c-Si, interstitial Ni atom neighboring a Bi substitutional, net spin 0 μB at charge +1 and 1 μB at charge 0; DFT (r2SCAN) (remark: the pair isn't bound at some charges; depends on the cell's size; from an extrapolated curve; such barriers missed their lab check, and real ones can be far lower); classical hole trapping barrier from configuration-coordinate potential energy curves, defect charge 0 before capture: 2.40 eV
hydroxylated α-cristobalite SiO2(101) (single silanols, 4.9 OH/nm²), band of the Si-O stretch of OH bonded to Si (mixed with the motion of the slab's own bonds; 3 modes per cell) at the reacting site after the step O-HfCl3* + HCOOH → O-HfCl2(O2CH)* + HCl (earlier: HfCl4 binds at O-H and loses Cl as HCl), 1.6 nm² cell; DFT-PBEsol (remark: not checked against measurements; another conformer than in r2SCAN+rVV10; the product may have lower forms); IR intensity per cell with the field normal to the surface: 69 km/mol
reaction AlCpI2* → AlI2* + (Cp)* on Al/Cu-terminated η2-CuAl(001) (axes b < c < a); optB88-vdW//rev-vdW-DF2 (remark: the same calculation in rev-vdW-DF2 missed its lab check; an adsorbate's ring lies on the surface, and has nearly left its metal); activation energy (Ea) relative to the adsorbed reactant state: 1.06 eV
partially Cl-substituted Ge(110):H (one H per top Ge atom, 6.6 H nm⁻² exchanged for Cl), reaction H(surface) + 1/2 Cl2(g) → Cl(surface) + 1/2 H2(g), 1.36 nm² cell; rev-vdW-DF2//r²SCAN+rVV10 (remark: r2SCAN+rVV10 missed its lab check on metals); ΔEr averaged over coverage from 0 to this value: -1.45 eV
bare (0001) surface of α-Al2O3, Cl atom (bonded to Al, and to Al of the surface; one of 2 alike) of intact adsorbed AlMeCl2, coverage 0.73 per nm²; PBEsol ΔSCF on r²SCAN+rVV10 geometries (remark: not checked against measurements); core-level Cl 2p3/2 binding-energy shift (relative to Cl bonded to Al in gaseous AlMeCl2): -0.97 eV
Ga-Zn-O in the amorphous phase (Ga:Zn at. ratio 1:5), Ga atom (bonded to 4 O; 2.70 Å from the defect) at an O vacancy (charge +2; the missing O was bonded to 1 Ga and 2 Zn; nearest metals Zn at 2.0 Å, Zn at 2.7 Å, Ga at 2.7 Å, Zn at 2.8 Å and Zn at 3.0 Å); DFT (r2SCAN) (remark: not checked against measurements; a learned potential made the glass; includes a lasting rearrangement of the glass; without the cell's charged background, about 0.2 eV higher per unit of positive charge; with the core hole its sign may differ); Ga 1s BE shift (initial state only) vs. mean Ga BE of the defect-free film: 0.35 eV; initial-state contribution to the Ga 1s binding energy shift, referenced to the same atom with no defect present: 0.31 eV
Ga-Zn-O in the amorphous phase (Ga:Zn at. ratio 1:1), O atom (bonded to 3 Ga; 2.22 Å from the defect) at an O vacancy (charge 0; the missing O was bonded to 2 Ga and 1 Zn; nearest metals Ga at 1.4 Å, Zn at 1.9 Å, Ga at 2.0 Å, Ga at 3.3 Å and Ga at 3.4 Å); HSE06 on r²SCAN geometries (remark: such values missed their lab check; a learned potential made the glass); C_Q(¹⁷O): 6.41 MHz
zincite (ZnO), K replacing Zn, charge -1, no free-carrier scattering, averaged over directions; PBEsol (partly with r²SCAN force constants) + T-matrix and Boltzmann transport (remark: the same calculation in r2SCAN missed its lab check on dopants that give free carriers; the defect's scattering is probably a little low); critical defect density nc for a 10% loss of lattice thermal conductivity (LTC) at 300 K: 1.2e+19 cm^-3; critical defect density nc for a 50% loss of lattice thermal conductivity (LTC) at 300 K: 2.3e+20 cm^-3